Computed values

Formula, Symmetry, Method, Remark, Result
CdZnSn2As4, I-4, r2SCAN with spin–orbit coupling, "The undoped crystal's own electrons and holes change the coefficient by 10 μV/K or more up to 10¹⁸ per cm³ at 300 K, up to 10¹⁹ at 600 K and up to 10²⁰ at 900 K, and the second set's often at heavier doping and lower temperature too. Those values, of which some even have their sign reversed, hang on the gap, and on giving electrons and holes the same relaxation time. r2SCAN usually makes a gap too narrow. HSE06 gives these bands a gap of 0.45 eV", number density of carriers of each sign without doping at 300 K 1.3e+17 cm^-3; number density of carriers of each sign without doping at 600 K 1e+18 cm^-3; number density of carriers of each sign without doping at 900 K 3.2e+18 cm^-3
CdGaAsS, R3m, r2SCAN with spin–orbit coupling, "The undoped crystal's own electrons and holes change the coefficient by 10 μV/K or more up to 10¹⁸ per cm³ at 900 K, and the second set's often at heavier doping and lower temperature too. Those values hang on the gap, and on giving electrons and holes the same relaxation time. r2SCAN usually makes a gap too narrow. HSE06 gives these bands a gap of 1.30 eV", number density of carriers of each sign without doping at 600 K 1e+15 cm^-3; number density of carriers of each sign without doping at 900 K 4.4e+16 cm^-3
holmium pentaphosphide (HoP5), P2_1/m, r2SCAN with spin–orbit coupling, "The undoped crystal's own electrons and holes change the coefficient by 10 μV/K or more up to 10¹⁹ per cm³ at 600 K and up to 10²⁰ at 900 K, and the second set's often at heavier doping and lower temperature too. Those values, of which some even have their sign reversed, hang on the gap, and on giving electrons and holes the same relaxation time. r2SCAN usually makes a gap too narrow. In the DFT code and without spin-orbit coupling, HSE06 gives these bands a gap of 0.67 eV", number density of carriers of each sign without doping at 300 K 4e+16 cm^-3; number density of carriers of each sign without doping at 600 K 2.3e+18 cm^-3; number density of carriers of each sign without doping at 900 K 1.3e+19 cm^-3
ErHCl, R-3m, r2SCAN with spin–orbit coupling, "The undoped crystal's own electrons and holes change the coefficient by 10 μV/K or more up to 10²⁰ per cm³ at 300 K, up to 10²⁰ at 600 K and up to 10²¹ at 900 K, and the second set's often at heavier doping and lower temperature too. Those values, of which some even have their sign reversed, hang on the overlap, and on giving electrons and holes the same relaxation time. r2SCAN can close a real gap. In the DFT code and without spin-orbit coupling, HSE06 gives these bands no gap", number density of carriers of each sign without doping at 300 K 5.5e+20 cm^-3; number density of carriers of each sign without doping at 600 K 5.8e+20 cm^-3; number density of carriers of each sign without doping at 900 K 6.2e+20 cm^-3
Cu2InAlTe4, I-42m, r2SCAN with spin–orbit coupling, "The undoped crystal's own electrons and holes change the coefficient by 10 μV/K or more up to 10¹⁸ per cm³ at 600 K and up to 10¹⁹ at 900 K, and the second set's often at heavier doping and lower temperature too. Those values, of which some even have their sign reversed, hang on the gap, and on giving electrons and holes the same relaxation time. r2SCAN usually makes a gap too narrow. HSE06 gives these bands a gap of 1.00 eV", number density of carriers of each sign without doping at 300 K 5e+14 cm^-3; number density of carriers of each sign without doping at 600 K 2.2e+17 cm^-3; number density of carriers of each sign without doping at 900 K 2.4e+18 cm^-3
Sr2Cu2S3, C2/m, HSE06 with spin–orbit coupling, -, number density of carriers of each sign without doping at 900 K 1.2e+15 cm^-3
Ag2GeSeS2, Cmc21, HSE06 with spin–orbit coupling, -, number density of carriers of each sign without doping at 900 K 6.4e+15 cm^-3
CaSn4Se5, Immm, r2SCAN with spin–orbit coupling, "The undoped crystal's own electrons and holes change the coefficient by 10 μV/K or more up to 10¹⁸ per cm³ at 300 K, up to 10¹⁹ at 600 K and up to 10¹⁹ at 900 K, and the second set's often at heavier doping and lower temperature too. Those values hang on the gap, and on giving electrons and holes the same relaxation time. r2SCAN usually makes a gap too narrow. HSE06 gives these bands a gap of 0.23 eV", number density of carriers of each sign without doping at 300 K 2.8e+17 cm^-3; number density of carriers of each sign without doping at 600 K 3.7e+18 cm^-3; number density of carriers of each sign without doping at 900 K 1.4e+19 cm^-3
Cu2HgSnTe4, I-42m, r2SCAN with spin–orbit coupling, "The undoped crystal's own electrons and holes change the coefficient by 10 μV/K or more up to 10²⁰ per cm³ at 300 K, up to 10²⁰ at 600 K and up to 10²⁰ at 900 K, and the second set's often at heavier doping and lower temperature too. Those values, of which some even have their sign reversed, hang on the overlap, and on giving electrons and holes the same relaxation time. r2SCAN can close a real gap. HSE06 gives these bands a gap of 0.19 eV", number density of carriers of each sign without doping at 300 K 4.2e+19 cm^-3; number density of carriers of each sign without doping at 600 K 5.7e+19 cm^-3; number density of carriers of each sign without doping at 900 K 8.3e+19 cm^-3
CuMgVO4, Cmcm, r2SCAN with spin–orbit coupling, "The undoped crystal's own electrons and holes change the coefficient by 10 μV/K or more up to 10¹⁸ per cm³ at 900 K, and the second set's often at heavier doping and lower temperature too. Those values hang on the gap, and on giving electrons and holes the same relaxation time. r2SCAN usually makes a gap too narrow. HSE06 gives these bands a gap of 2.62 eV", number density of carriers of each sign without doping at 600 K 3.8e+15 cm^-3; number density of carriers of each sign without doping at 900 K 5.3e+17 cm^-3
Ge7Si25, P1, r2SCAN with spin–orbit coupling, "The undoped crystal's own electrons and holes change the coefficient by 10 μV/K or more up to 10¹⁸ per cm³ at 600 K and up to 10¹⁹ at 900 K, and the second set's often at heavier doping and lower temperature too. Those values hang on the gap, and on giving electrons and holes the same relaxation time. r2SCAN usually makes a gap too narrow. HSE06 gives these bands a gap of 1.03 eV", number density of carriers of each sign without doping at 600 K 8.7e+16 cm^-3; number density of carriers of each sign without doping at 900 K 1.6e+18 cm^-3
SrLaAuTe2Se, Cmcm, HSE06 with spin–orbit coupling, -, number density of carriers of each sign without doping at 900 K 1.6e+16 cm^-3
Hg3Se2S, Cc, HSE06 with spin–orbit coupling, -, number density of carriers of each sign without doping at 300 K 7.8e+17 cm^-3; number density of carriers of each sign without doping at 600 K 3e+18 cm^-3; number density of carriers of each sign without doping at 900 K 7.1e+18 cm^-3
Ag2BiO3, Pnn2, HSE06 with spin–orbit coupling, -, number density of carriers of each sign without doping at 900 K 2.8e+16 cm^-3
Cu2Ga2Te3S, C2, r2SCAN with spin–orbit coupling, "The undoped crystal's own electrons and holes change the coefficient by 10 μV/K or more up to 10¹⁸ per cm³ at 900 K, and the second set's often at heavier doping and lower temperature too. Those values hang on the gap, and on giving electrons and holes the same relaxation time. r2SCAN usually makes a gap too narrow. HSE06 gives these bands a gap of 1.36 eV", number density of carriers of each sign without doping at 600 K 1.2e+16 cm^-3; number density of carriers of each sign without doping at 900 K 3.7e+17 cm^-3
Pt3Bi2S2, I2_13, r2SCAN with spin–orbit coupling, "The undoped crystal's own electrons and holes change the coefficient by 10 μV/K or more up to 10²¹ per cm³ at 300 K, up to 10²¹ at 600 K and up to 10²¹ at 900 K, and the second set's often at heavier doping and lower temperature too. Those values, of which some even have their sign reversed, hang on the overlap, and on giving electrons and holes the same relaxation time. r2SCAN can close a real gap", number density of carriers of each sign without doping at 300 K 1.1e+21 cm^-3; number density of carriers of each sign without doping at 600 K 1.2e+21 cm^-3; number density of carriers of each sign without doping at 900 K 1.3e+21 cm^-3
PbSn3Te4, Pm-3m, r2SCAN with spin–orbit coupling, "The undoped crystal's own electrons and holes change the coefficient by 10 μV/K or more up to 10¹⁹ per cm³ at 300 K, up to 10¹⁹ at 600 K and up to 10²⁰ at 900 K, and the second set's often at heavier doping and lower temperature too. Those values hang on the overlap, and on giving electrons and holes the same relaxation time. r2SCAN can close a real gap. HSE06 gives these bands no gap", number density of carriers of each sign without doping at 300 K 5.8e+18 cm^-3; number density of carriers of each sign without doping at 600 K 1.4e+19 cm^-3; number density of carriers of each sign without doping at 900 K 3.1e+19 cm^-3
AlSiTe3, P-31m, r2SCAN with spin–orbit coupling, "The undoped crystal's own electrons and holes change the coefficient by 10 μV/K or more up to 10¹⁸ per cm³ at 900 K, and the second set's often at heavier doping and lower temperature too. Those values hang on the gap, and on giving electrons and holes the same relaxation time. r2SCAN usually makes a gap too narrow. HSE06 gives these bands a gap of 1.47 eV", number density of carriers of each sign without doping at 600 K 5.6e+14 cm^-3; number density of carriers of each sign without doping at 900 K 8e+16 cm^-3
C9H9Br2CuN2, C2/m, HSE06 with spin–orbit coupling, "The electrons are so heavy that they may hop rather than move in bands, which the calculation assumes", number density of carriers of each sign without doping at 600 K 1.5e+16 cm^-3; number density of carriers of each sign without doping at 900 K 9.7e+17 cm^-3
WMo3Te2Se6, P3m1, r2SCAN with spin–orbit coupling, "The undoped crystal's own electrons and holes change the coefficient by 10 μV/K or more up to 10¹⁸ per cm³ at 600 K and up to 10²⁰ at 900 K, and the second set's often at heavier doping and lower temperature too. Those values, of which some even have their sign reversed, hang on the gap, and on giving electrons and holes the same relaxation time. r2SCAN usually makes a gap too narrow. HSE06 gives these bands a gap of 0.83 eV", number density of carriers of each sign without doping at 300 K 7.5e+14 cm^-3; number density of carriers of each sign without doping at 600 K 6.3e+17 cm^-3; number density of carriers of each sign without doping at 900 K 8.2e+18 cm^-3
ThAgPO, P4/nmm, r2SCAN with spin–orbit coupling, "The undoped crystal's own electrons and holes change the coefficient by 10 μV/K or more up to 10¹⁸ per cm³ at 300 K, up to 10¹⁹ at 600 K and up to 10¹⁹ at 900 K, and the second set's often at heavier doping and lower temperature too. Those values hang on the gap, and on giving electrons and holes the same relaxation time. r2SCAN usually makes a gap too narrow. HSE06 gives these bands a gap of 0.30 eV", number density of carriers of each sign without doping at 300 K 5.5e+17 cm^-3; number density of carriers of each sign without doping at 600 K 4e+18 cm^-3; number density of carriers of each sign without doping at 900 K 1.2e+19 cm^-3
In2TeSe2, C2/m, r2SCAN with spin–orbit coupling, "The undoped crystal's own electrons and holes change the coefficient by 10 μV/K or more up to 10¹⁸ per cm³ at 600 K and up to 10¹⁹ at 900 K, and the second set's often at heavier doping and lower temperature too. Those values, of which some even have their sign reversed, hang on the gap, and on giving electrons and holes the same relaxation time. r2SCAN usually makes a gap too narrow. HSE06 gives these bands a gap of 0.91 eV", number density of carriers of each sign without doping at 600 K 9.7e+16 cm^-3; number density of carriers of each sign without doping at 900 K 2e+18 cm^-3
Sr3Sc2Bi4, C2/m, HSE06 with spin–orbit coupling, -, number density of carriers of each sign without doping at 300 K 5.3e+15 cm^-3; number density of carriers of each sign without doping at 600 K 2.1e+18 cm^-3; number density of carriers of each sign without doping at 900 K 1.9e+19 cm^-3
Sc4O4Se3, Amm2, r2SCAN with spin–orbit coupling, "The undoped crystal's own electrons and holes change the coefficient by 10 μV/K or more up to 10¹⁸ per cm³ at 900 K, and the second set's often at heavier doping and lower temperature too. Those values hang on the gap, and on giving electrons and holes the same relaxation time. r2SCAN usually makes a gap too narrow. HSE06 gives these bands a gap of 1.39 eV", number density of carriers of each sign without doping at 600 K 1.3e+16 cm^-3; number density of carriers of each sign without doping at 900 K 4.7e+17 cm^-3